Calculated properties

[r2SCAN+rVV10] MgCl2(0001) [P-3m1]/InSe(0001) [R3m]: work of separation = 0.178 J/m², shortest distance across = 3.56 Å, interface dipole = -0.0548 eV
[r2SCAN+rVV10] MgSiAs2(110) [I-42d]/MgMoO4(110) [C2/m]: work of separation = 0.609 J/m², shortest distance across = 1.77 Å, interface dipole = 1.50 eV